DFT results

Compound & Space group & System & Theory & Remark & Result \\
\hline
the 180° domain wall on (31-40) in wurtzite ZnS & - & an IDB* with a kink every 3½ cells, whose step moves those kinks, at +4% biaxial strain across the polar axis & r2SCAN+rVV10 & not checked against measurements; small changes of the gap are unreliable & calculated band gap (of a single domain, on the supercell's k-mesh) 2.47 eV; calculated band gap (with the walls, on the supercell's k-mesh) 2.45 eV; valence band edge relative to a single domain's 0.02 eV; conduction band edge relative to a single domain's 0.01 eV \\
AbC/AcB structure of antiparallel (AP) bilayer HfS2 & - & biaxially strained by +2%, stacking written from the bottom layer up, anion sites capitalized & rev-vdW-DF2 in Quantum ESPRESSO on VASP's geometries & not checked against measurements & electrostatic potential step (vacuum above minus below) 25.6 mV \\
the gas-phase dissociative electron attachment e⁻ + CoOI → CoI⁻ + O & - & - & PBE0-D3(BJ)//ωB97X-D3(BJ) & not checked against measurements; a ground state's spin is unsure & thermochemical threshold energy at 0 K 2.50 eV \\
monoclinic ZrO2 & P21/c & interstitial H next to interstitial H, charge +1, spin 1/2, about C1 symmetry, nucleus: Zr with 7 O at 2.13 to 2.25 Å and 1 H at 2.39 Å, with the most spin & r2SCAN on HSE06 geometries & hardly checked against measurements for such a metal; this charge is never the stable one; the orbital term is left out, and may be large; the isotropic part lacks core polarization; in a test radical the isotropic part was over 25% off the all-electron value & axial ⁹¹Zr hyperfine coupling b (A∥ = a + 2b) -8.22 MHz \\
monoclinic HfO2 & P21/c & N on O's site next to a vacancy of O, in the lowest form on its migration path & hybrid DFT (HSE06) & a rival form or path lies close; not checked against measurements & relaxation volume (charge +1, Fermi level at the valence band top) 0.5 Å³; relaxation volume (charge +1, Fermi level at the conduction band bottom) 0.6 Å³ \\
gas-phase reaction WO2Br2 → WOBr2 + O & - & - & ωB97M-V//PBE0-D3(BJ) & not checked against measurements; unsure, as CCSD(T) disagrees; a ground state's spin is unsure & reaction enthalpy at 298 K 650.5 kJ/mol \\
a-In–Ga–Zn–O with cation ratio In:Ga:Zn = 2:1:1 & - & In atom (bonded to 6 O; 3.96 Å from the defect) at an O vacancy holding one H (charge -1; as H on metal; the missing O was bonded to 2 In and 1 Ga; nearest metals In at 1.9 Å, Ga at 2.1 Å, In at 2.3 Å, Zn at 2.7 Å and Zn at 3.2 Å) & DFT (r2SCAN) & such values missed their lab check, which had only other elements; a learned potential made the glass; it may ionize in a larger cell; metals trap two of the electrons, and in HSE06 such forms are almost never as stable as charge +1 & quadrupole coupling C_Q of ¹¹⁵In -190 MHz; field-gradient asymmetry η 0.34 \\
Zn adatom on freestanding O-doped divacancy graphene with 4 O atoms substituted at the vacancy edge & - & - & RPBE on r2SCAN+rVV10 geometries & the same calculation in r2SCAN+rVV10 missed its lab check & binding energy (at its deepest site, against the free atom, positive if bound) -0.12 eV; energy relative to the free atom (at the transition state for passing through) 3.97 eV; energy relative to an adatom on the pristine sheet (at its deepest site) 0.02 eV; energy relative to an adatom on the pristine sheet (at the transition state for passing through) 3.87 eV \\
CH3CH(C)NC(CH3)N(a) → CH3C(N)N(a) + CH3CHC(a) on the cobalt (0001) surface & - & - & optB88-vdW//rev-vdW-DF2 & the same calculation in rev-vdW-DF2 missed its lab check & activation barrier from the adsorbed reactant 0.81 eV \\
CH3/Rh(111) with 1.9 acac nm⁻² preadsorbed & - & 1.57 nm² cell, acac: acetylacetonate & RPBE//rev-vdW-DF2 & the same calculation in rev-vdW-DF2 missed its lab check on clean surfaces & adsorption energy (negative if bound) -1.37 eV \\
neutral Ne atom interacting with a neutral Ni atom in vacuum & - & lowest-energy spin-unrestricted solution found & scalar-relativistic MP2 & unlike r2SCAN's & net number of unpaired spins (1.6 Å apart) 0.00 \\
breakup of the free negative ion VOBr2⁻ into VBr2 and O⁻ fragments & - & - & ωB97M-V//ωB97X-D3(BJ) & not checked against measurements; unsure, as CCSD(T) disagrees & dissociation energy at 0 K 7.12 eV \\
step in which adsorbed CH2C(C)C(C)CHO and adsorbed O react to give adsorbed CH2C(C)C(C)CO and adsorbed OH on Ru(0001) & - & - & non-spin-polarized r2SCAN+rVV10//rev-vdW-DF2 & the same calculation in rev-vdW-DF2 missed its lab check; these minima needn't be the lowest & forward barrier from the local minimum just before the transition state 1.296 eV; reverse barrier from the local minimum just after the transition state 0.867 eV \\
Cu_1 on Al(110) & - & - & r2SCAN+rVV10 & this method missed its lab check on metal adatoms; one such structure, met by chance & adsorption energy from the free atom, once it has entered or rearranged the surface -4.195 eV \\
Cu on free-standing pristine 1L 1H-MoS2 under +4% biaxial strain (tensile) & - & transition-state structure for through-plane migration across the sheet & r2SCAN+rVV10 & - & distance from the sheet's mid-plane 0.00 Å; Bader charge of Cu 0.33 e; Hirshfeld moment of Cu 0.10 μB; net spin moment 1 μB; shortest Cu-Mo distance 2.29 Å; shortest Cu-S distance 2.41 Å \\
amorphous indium-gallium oxide (1:5 In:Ga) & - & O vacancy holding one H (charge 0; as H on metal; the missing O was bonded to 1 In and 2 Ga; nearest metals Ga at 1.8 Å, In at 2.1 Å, Ga at 2.7 Å, Ga at 3.5 Å and Ga at 3.6 Å) & HSE06 on r2SCAN geometries & not checked against measurements; a learned potential made the glass; it may ionize in a larger cell; this form is never the stable one in HSE06 & standard deviation of the whole ESR pattern from In, Ga and H hyperfine splittings 588.6 mT; standard deviation of the whole ESR pattern from In, Ga and H hyperfine splittings (without the nucleus that adds most) 31.7 mT; participation ratio of the spin (as a share of a cell of about 180 atoms) 0.031 \\